DFT results

## BaHg2As2 in I4/mmm
r2SCAN results
magnetic moment: 0.00 μB/atom